rev-vdW-DF2 predicts that an adlayer of CO on Si-terminated C49-TiSi2(021) (axes a < c < b) (1.36 nm² cell) (remark: not checked against measurements) has an E_ads per adsorbate at 0.7 nm⁻² (average, negative = bound) of -1.13 eV, an E_ads per adsorbate at 2.2 nm⁻² (average, negative = bound) of -1.15 eV, an E_ads per adsorbate at 3.7 nm⁻² (average, negative = bound) of -1.16 eV, an E_ads per adsorbate at 5.9 nm⁻² (average, negative = bound) of -1.14 eV, an E_ads per adsorbate at 7.4 nm⁻² (average, negative = bound) of -1.12 eV and an E_ads per adsorbate at 9.6 nm⁻² (average, negative = bound) of -0.94 eV. PBE0-D3(BJ)//ωB97X-D3(BJ) predicts that the gas-phase ion-pair formation e⁻ + Ru(CO)4(N2) → Ru(CO)4⁻ + N2⁺ + e⁻ (remark: not checked against measurements) has a 0 K thermochemical limit for the reaction of 14.17 eV. ωB97M-V/SMD//B3LYP-D4 gives the aqueous reaction HF + [Si(OH)3(OIn(OH)3)]⁻ → Si(OH)4 + [InF(OH)3]⁻ (undissociated molecules at 1 mol/L in pure water, no explicit solvent) (remark: checked against only a few measurements; the continuum hydrates HF too weakly; continuum solvation is poor at so high a charge) a reaction Gibbs energy Δ_rG at 25 °C of -29.1 kJ/mol and a reaction energy (electronic, no ZPE or thermal corrections) of -12.7 kJ/mol. r²SCAN+rVV10 predicts that a single W adatom on W(110) under 3% of biaxial compression has a shortest adatom–W bond length at the global-minimum site of 2.45 Å, a z_ad − z_top(clean) at the lowest-energy site of 1.89 Å, a Bader charge in the most favourable adsorption site of -0.17 e and an abs(m_s) of the adatom from Hirshfeld partitioning, lowest-energy adsorption site of 0.00 Bohr magnetons. PBEsol gives the band of the symmetric Ge-H stretch of GeH3 bonded to Si (one mode per cell) at the reacting site after the step GeH4(g) → GeH3* + H* (at the two atoms of one dimer (bare Si and bare Si)) on pristine Si(001)(2×1) (A_cell = 2.4 nm²) (remark: the product may have lower forms) an ω_harm of 2063 cm⁻¹. r2SCAN gives interstitial O near the interface of amorphous HfO2 on amorphous InGaZn4O7 (0.5 Å into the amorphous InGaZn4O7 from interface 1, bonded to 1 Ga + 1 Hf + 1 O at charge 0, bonded to 1 Ga + 1 Hf + 2 Zn at charge -2) (remark: one site in one model; the glass itself may hold the carrier; the same calculation in HSE06 missed its lab check) a Fermi level above the amorphous InGaZn4O7 VBM at which charge states 0 and -2 have equal formation energy of 0.98 eV. PBEsol on HSE06 geometries predicts that the Ga vacancy in zinc-blende GaAs (F-43m, cubic) (charge -2, spin 1/2, about C3v symmetry, nucleus: As with 3 Ga at 2.43 to 2.44 Å, 3.7 Å from the atom with the most spin, mean of 3 alike) (remark: sensitive to the k-mesh) has a quadrupole coupling constant e²qQ/h of ⁷⁵As of -39.4 MHz and a local spin population from Voronoi analysis of 0.034 electrons. transition-state theory on r²SCAN+rVV10 gives the reaction Si-O + HF → Si-F + H-O of one molecule with one Si-O bond in amorphous-phase SiO2 (one representative site, d(Si–O) = 1.62 Å, ∠Si–O–Si = 128°, attacked Si bound to 4 O, leaving O to 2 Si) (remark: not checked against measurements; a learned potential made the glass; no tunnelling or back reaction) a log10 of the pre-exponential factor in s⁻¹ at 900 °C, including the zero-point contribution of 12.2. HSE06 on r²SCAN geometries gives an In atom (bonded to 5 O; to 6 O without the defect; 3.82 Å from the defect) at an O vacancy (charge +2; the missing O was bonded to 2 In and 1 Ga; nearest metals Ga at 2.1 Å, In at 2.4 Å, In at 2.8 Å, Ga at 3.5 Å and In at 3.8 Å) in InGaZnO4 quenched into the amorphous state at 270 K ps⁻¹ (remark: such values missed their lab check, which had only other elements; a learned potential made the glass; includes a lasting rearrangement of the glass) a ¹¹⁵In quadrupole coupling C_Q (eQV_zz/h) of 307 MHz. DD-RSH-CAM predicts that a Mo interstitial defect in c-In2O3 (remark: a lower state may be missing; less sure for a partly filled d or f shell; the host's gap may be too wide; this method missed its lab check) has a (+5/+4) thermodynamic transition level above the valence band edge of 1.69 eV, a (+5/+4) thermodynamic transition level below the conduction band edge of 1.99 eV, a (+4/+3) thermodynamic transition level above the valence band edge of 2.08 eV and a (+4/+3) thermodynamic transition level below the conduction band edge of 1.60 eV. optB88-vdW//rev-vdW-DF2 predicts that the reaction Ni(PF3)* → Ni* + PF3* on Ni/Si-terminated NiSi(111) (remark: this method puts whole depositions too far uphill) has a reaction energy with each species adsorbed separately of 0.83 eV. r2SCAN gives a H interstitial defect adjacent to the Ga vacancy in wurtzite GaN (spin-polarized, total moment 1 μB at charge state -1 and 0 μB at charge state -2) a configuration-coordinate difference ΔQ between the q = -1 and q = -2 equilibrium geometries of 1.46 amu^½ Å and a largest atomic displacement between the -1 and -2 charge states of 0.10 Å. HSE06 predicts that interstitial hydrogen near the 4H-SiC(1-100)/SiO2 interface (d = 1.8 Å from interface 1 into a-SiO2, bonding: 1 O (q = +1), 1 O (q = -1)) (remark: one site in one model; the H stays a proton, with its electrons on the stack's own atoms; this method missed its lab check) has an isotropic hyperfine constant a_iso for C-13 on the atom carrying the most spin, charge state 0 of 103.6 MHz. r²SCAN+rVV10 gives the reaction Ta-O + NH3 → Ta-NH2 + H-O of one molecule with one Ta-O bond in amorphous-phase Ta2O5 (for one 2.04 Å Ta–O bond chosen for its low-energy transition state, attacked Ta coordinated by 6 O, leaving O by 2 Ta, Ta–O–Ta angle 159°) (remark: a learned potential made the glass; other bonds change too; rough, as the saddle's unstable mode wasn't resolved; the attacked bond doesn't fully break; includes a lasting rearrangement of the glass; a higher saddle may lie on the way) a zero-point energy (ZPE) contribution to the transition state energy, referenced to the isolated molecule and the empty glass of 0.03 eV. ωB97M-V//r²SCAN+rVV10 predicts that the reaction Zn* + F* + SiBr4(g) → ZnBr* + SiFBr3(g) at a top Zn atom (originally bonded to 5 F) on ZnF2(110) (1.65 nm² cell) (remark: not checked against measurements) has a reaction energy of the ligand's uptake of -0.98 eV. rev-vdW-DF2 gives dissociation of adsorbed AlH3I into AlH2I* and H* on Al-terminated Al3Ti(110) (remark: this method missed its lab check) a transition-state energy relative to the adsorbed reactant of 0.11 eV. scalar-relativistic r²SCAN gives an isolated pair of neutral O and Os atoms (lowest electronic state found, spin-unrestricted) a spin-squared expectation value ⟨S²⟩ at 1.1 Å of 0.00, a spin-squared expectation value ⟨S²⟩ at 1.2 Å of 0.00, a spin-squared expectation value ⟨S²⟩ at 1.3 Å of 0.00, a spin-squared expectation value ⟨S²⟩ at 1.4 Å of 0.00 and a spin-squared expectation value ⟨S²⟩ at 1.5 Å of 0.00. PBE0-D3(BJ)//ωB97X-D3(BJ) predicts that the gas-phase ion-pair formation e⁻ + pyrrolidine → C4H8N⁺ (SMILES [CH]1CCCN1) + H⁻ + e⁻ (remark: not checked against measurements) has a 0 K thermochemical limit for the reaction of 8.38 eV. r²SCAN+rVV10//rev-vdW-DF2 gives an atomic I adlayer on the Si-terminated ZrSi2(021) surface (c < a < b) (lateral cell area: 0.92 nm²) (remark: not checked against measurements; the surface itself rearranges; at best metastable in rev-vdW-DF2) an average formation energy per adsorbate with respect to I2 gas, 7.6 adsorbates/nm² of -1.34 eV. PBE0-D3(BJ)//ωB97X-D3(BJ) gives the gas-phase dissociative electron attachment e⁻ + EtCpH → C7H9 (SMILES C[CH]C1=CC=CC1) + H⁻ (parent molecule: 1-ethylcyclopentadiene) (remark: not checked against measurements) a 0 K thermochemical limit for the reaction of 2.54 eV. PBEsol on r²SCAN geometries gives a Ge interstitial defect in Ti2N (P42/mnm, tetragonal) (remark: not checked against measurements; a lower, disordered structure isn't counted; it pushes an atom of N off its site) a solution energy of Ge relative to bulk Ge of 3.35 eV. rev-vdW-DF2 predicts that Al(CH3CH(CH2)CH3)3 adsorbed on Al-terminated θ-CuAl2(001) precovered with 1.6 acac per nm² (1.83 nm² cell, acac: acetylacetonate) has a q_ads (Bader) of -0.43 e, a Δφ on adsorption of 0.02 eV and a highest unscaled harmonic adsorbate frequency ω_max of 3014 cm⁻¹. rev-vdW-DF2 on r²SCAN+rVV10 geometries gives the reaction Al-O + NH3 → Al-NH2 + H-O of one molecule with one Al-O bond in amorphous-phase Zr2Al2O7 (at one 1.79 Å bond selected for low product energy, attacked Al coordinated by 4 O, leaving O by 2 Al and 1 Zr, its other bonds at 112° and 135° to the breaking bond) (remark: the same calculation in r2SCAN+rVV10 missed its lab check on reaction energies; a learned potential made the glass; other bonds change too; the search is unsure in glasses with a metal; the attacked bond doesn't fully break) a reaction energy relative to the gas-phase molecule and the pristine glass (negative = exothermic) of 0.40 eV. r2SCAN predicts that a 3C-SiC crystal (F-43m) with 1.5×10²¹ bismuth atoms per cubic centimeter incorporated on 3.12% of its carbon sites (periodic dopants in the neutral charge state, lattice vectors of the r2SCAN-relaxed undoped host, spin-orbit effects omitted) (remark: the same calculation in HSE06 missed its lab check; the mass is rough, as the band is strongly mixed) has an optical effective mass of the conduction electrons of 0.361 m_e and a bare plasma energy of 2.40 eV. rev-vdW-DF2 predicts that the surface dissociation step P2(ad) → 2 P(ad) on ruthenium(10-15) (remark: not checked against measurements) has a reaction energy with each species adsorbed separately of -1.78 eV. r2SCAN gives an O vacancy with added Cl near the interface of amorphous SiO2 on amorphous InGaZnO4 (1.6 Å into the amorphous SiO2 from interface 1) (remark: one site in one model; includes a wider rearrangement of the stack; not checked against measurements) an energy change on passivation, atoms exchanged with Cl2 molecules, Fermi level at midgap of amorphous InGaZnO4 (negative if exothermic) of -1.55 eV and a passivation reaction energy with HCl as source and 1/2 H2 as by-product, E_F at mid-gap of amorphous InGaZnO4 (negative if exothermic) of -0.59 eV. optB88-vdW//rev-vdW-DF2 gives the reaction Mo(C6H6)(NH3)* → Mo(C6H6)* + NH3* on Mo/N-terminated β-Mo2N(001) (remark: the same calculation in rev-vdW-DF2 missed its lab check; close to its periodic image, so may depend on the cell's size) a transition-state energy relative to the adsorbed reactant of 0.75 eV. B2GP-PLYP-D3(BJ)//ωB97X-D3(BJ) predicts that the gas-phase negative-ion formation process SeF + e⁻ → F⁻ + Se (remark: not checked against measurements) has a 0 K thermochemical limit for the reaction of -0.01 eV. r2SCAN gives an interface-adjacent O vacancy for o-Hf0.5Zr0.5O2(100) on a-SiO2 (3.3 Å into the amorphous SiO2 from interface 2, at a site bonded to 2 Si, Fermi level at the VBM of orthorhombic Hf0.5Zr0.5O2, against O2 molecules) (remark: one site in one model; not checked against measurements) an E_f (q = +2) of 4.27 eV, an E_f (q = +1) of 5.49 eV and an E_f (q = 0) of 5.60 eV. r²SCAN + Landauer transport gives the asymmetric 54.0° grain boundary (-2 -11 8)/(-4 -1 2) (Σ63) in fcc Cu (remark: this method missed its lab check) an AR of 0.189 fΩ m², a R̄ (incident from (-2 -11 8) grain) of 18.3 %, a R̄ (incident from (-4 -1 2) grain) of 17.4 % and an areal Landauer conductance of 0.9470 ×10¹⁵ S/m². HSE06 on r²SCAN+rVV10 geometries gives oxygen-deficient antipolar Pbca Hf0.5Zr0.5O2 with cation fractions of 3.12% Gd and 3.12% Ga compensated by vacancies at 1.56% of the oxygen positions (fully relaxed, single Hf15Zr15GdGaO63 SQS) (remark: not checked against measurements; 4f levels left out) a top of the occupied states relative to that of the polar Pca2_1 phase, anion-aligned of -0.16 eV and a CBO with respect to the polar Pca21 phase, aligned at the anions of 0.07 eV. HSE06 predicts that a H interstitial defect adjacent to C-site Cl in 4H-SiC (4H polytype, charge +1, spin 1/2, on the quasi-cubic site of C, about C1 symmetry, nucleus: Cl with 4 Si at 2.21 to 2.51 Å, part of the defect, 2.51 Å from the atom with the most spin) has a local spin population from Voronoi analysis of 0.023 electrons, a s contribution to the site's PAW-sphere spin magnetisation of 0.008 electrons, a p contribution to the site's PAW-sphere spin magnetisation of 0.006 electrons and a d contribution to the site's PAW-sphere spin magnetisation of 0.003 electrons.